Crystal	Space group	Case	Method	Remark	Result
bixbyite In2O3	Ia-3	Ga on In's site next to a vacancy of O, charge +2, on the In site with 6 O at 2.13 to 2.23 Å, atom: Ga with 5 O at 1.88 to 2.09 Å, part of the defect	r²SCAN ΔSCF	such values missed their lab check, which had only other elements	Ga 2p XPS chemical shift vs. Ga on the In site (q = 0) 0.79 eV; Ga 2p initial-state CLS vs. Ga_In (q = 0) 0.82 eV; core-hole screening contribution to the Ga 2p binding-energy shift with respect to substitutional Ga_In with charge 0 -0.03 eV
tetragonal perovskite TiPbO3	-	N-on-O substitution (N_{O}), 2c site, 2-fold coordinated by titanium, average site–Ti distance 1.97 Å	DD-RSH-CAM	-	nearest-neighbour N–O distance, charge state +3 1.21 Å; off-center distance of the N dopant, charge state +3 0.24 Å; nearest-neighbour N–O distance, charge state +2 1.31 Å; off-center distance of the N dopant, charge state +2 0.17 Å; nearest-neighbour N–Ti distance, charge state -1 1.93 Å; off-center distance of the N dopant, charge state -1 0.05 Å
bare Ru(0001) surface	-	HfI4 adsorbed, 1.01 nm² periodic slab, gas held at 10 Pa	transition-state theory on rev-vdW-DF2//r²SCAN+rVV10	this method missed its lab check on desorption	base-10 logarithm of the equilibrium fractional coverage of the intact adsorbate at 250 °C, without reactions 0.0
gas-phase dissociative electron attachment e⁻ + Ru(acac)(CO) → Ru(CO) + acac⁻	-	acac: acetylacetonato	PBE0-D3(BJ)//ωB97X-D3(BJ)	not checked against measurements	thermochemical threshold Eth(0 K) 1.07 eV
ClF3 adsorbed on Si0.5Ge0.5(100)-(2×1), with one H on each dimer atom	-	coverage 0.82 per nm², intact	r²SCAN+rVV10	not checked against measurements; one random arrangement of the alloy; at best metastable, as a reacted form is lower in r2SCAN+rVV10	ΔE_ads (negative means binding) -0.55 eV
F occupying the oxygen site in amorphous 1:2:1 In-Ga-Zn oxide	-	O site, d(Ga–O) = 1.82, 1.85, 2.09 Å in the defect-free cell	DD-PBE0	a learned potential made the glass; not checked against measurements; one site in one model; the ion has left its site, so it's more like an interstitial near a neutral vacancy	(+/−) transition level below the conduction band 0.20 eV
low-density a-InGaZnO4 (ρ = 5.53 g/cm³)	-	Zn atom (neighbours O at 1.89, 1.99, 2.03 and 2.12 Å; nearest metal Ga at 2.61 Å; 2.71 Å from the defect) at interstitial H (charge 0; as H on metal; nearest metals Zn at 1.7 Å, In at 2.4 Å, Zn at 2.7 Å, Zn at 3.0 Å and Zn at 3.8 Å)	r2SCAN meta-GGA	a learned potential made the glass; the structure isn't a minimum in HSE06; the isotropic part lacks core polarization; this form is never the stable one in HSE06	a_iso(⁶⁷Zn) -10.2 MHz; principal value of A(⁶⁷Zn) with the smallest magnitude -9.4 MHz; principal ⁶⁷Zn HFCC (middle in magnitude) -10.2 MHz; zinc-67 principal hyperfine parameter A of largest magnitude -10.8 MHz
GaN	-	Re-on-Ga substitution (Re_{Ga})	r2SCAN meta-GGA	-	rhenium Bader net charge at a total defect charge of +4 2.37 e; rhenium Bader net charge at a total defect charge of +3 2.17 e; rhenium Bader net charge at a total defect charge of +2 1.97 e; rhenium Bader net charge at a total defect charge of +1 1.67 e; rhenium Bader net charge at a total defect charge of 0 1.34 e
gas-phase dissociation CoCp(C2H4)⁻ → Co(C2H4)⁻ + Cp	-	-	ωB97M-V//ωB97X-D3(BJ)	not checked against measurements; a ground state's spin is unsure; spin-contaminated	dissociation energy at 0 K 4.09 eV
(110)-oriented silicon with hydrogen surface termination outside the reaction site	-	gain peak (mostly the symmetric C-H stretch of CH3 bonded to Si) in the infrared difference spectrum (after less before, reacting groups only, field normal to the surface, 20 cm-1 line width) of the step SiH3CH3(g) → SiH2CH3* + H* (at two bonded surface atoms (bare Si and bare Si)), in-plane cell area of 1.3 nm²	r²SCAN+rVV10	not checked against measurements; this method's intensities are noisy on Si and Ge, and weak ones by twofold or more; the product may have lower forms	increase in infrared intensity per cell (equivalent single line of the same height) 2.5 km/mol
Hf(NH2)(HI)I2* → Hf(NH2)I2* + HI* on Hf/N-terminated HfN(100)	-	-	harmonic transition-state theory on r²SCAN+rVV10//rev-vdW-DF2	the same calculation in rev-vdW-DF2 missed its lab check on barriers; the program warned about an electronic state; freeing the products takes more than this barrier; a reactant or product has no intact minimum	log10 of the forward rate constant in s⁻¹ at 200 °C 10.5; log10 of the forward rate constant in s⁻¹ at 300 °C 10.9; log10 of the forward rate constant in s⁻¹ at 400 °C 11.1
the reaction AlH(EtCp)* → AlH* + (EtCp)* on Al/Ni-terminated NiAl(110)	-	-	harmonic transition-state theory on r²SCAN+rVV10//rev-vdW-DF2	the same calculation in rev-vdW-DF2 missed its lab check on barriers	log10 of the forward rate constant in s⁻¹ at 200 °C -5.1; log10 of the forward rate constant in s⁻¹ at 300 °C -1.8; log10 of the forward rate constant in s⁻¹ at 400 °C 0.4; log₁₀(k_−1/s⁻¹), reverse step, per site with θ = 1 for each reacting adsorbate, T = 300 °C 0.6
coherent interface of Cu(111) with Ru(0001)	-	CSL-type match of 1:1 surface cells, in-plane rotation 0°, Ru strain -6.5% and -6.5%	RPBE	not checked against measurements; an idealized interface; the partner is strained, as a thick film wouldn't be; a lower structure may exist; the partner has distorted	work of separation for cohesive failure in the Cu, leaving its interfacial layer bonded to the other side 2.10 J/m²
amorphous InGaO_x (In/Ga = 1/1)	-	O atom (neighbours Ga at 1.84 Å (which has 4 O), Ga at 1.88 Å (5 O), In at 2.24 Å (5 O); 3.86 Å from the defect) at an O vacancy (charge +2; the missing O was bonded to 2 In and 1 Ga; nearest metals In at 2.1 Å, In at 2.7 Å, Ga at 3.0 Å, Ga at 3.1 Å and Ga at 3.2 Å)	r²SCAN with half a core hole	such values missed their lab check; a learned potential made the glass; includes a lasting rearrangement of the glass	O K-edge absorption onset shift relative to the same atom without the defect 0.18 eV; O K-edge absorption centroid shift relative to the same atom without the defect 0.42 eV
bare Co(0001) surface	-	reaction Ru(tmm)(CO)3 → Ru(tmm)(CO)2* + CO* (Ru(tmm)(CO)3 = tricarbonyl(trimethylenemethane)ruthenium) at a full inhibitor layer of (dimethylamino)trimethylsilane (bound by SiMe3(NMe2) → SiC5H14N* + ½ H2; 2.0 per nm²), less one molecule per cell,, A = 1.47 nm² per cell	rev-vdW-DF2//r²SCAN+rVV10	not checked against measurements	reaction energy to the adsorbed products, relative to the separated reactants -3.21 eV
vapor-phase ligand metathesis of ZnCl2 with Al(C2H5)3 giving Zn(C2H5)Cl and Al(C2H5)2Cl	-	-	CCSD(T)//ωB97X-D3(BJ)	not checked against measurements	heat of reaction ΔH at 298 K -53.6 kJ/mol